First-principles data

Compound	Case	Method	Closest Pb–S distance [Å]
Pb/1H-TaS₂ monolayer with one upper-face S monovacancy (one Pb atom, no substrate)	at its adsorption site for approach from above	rev-vdW-DF2	3.03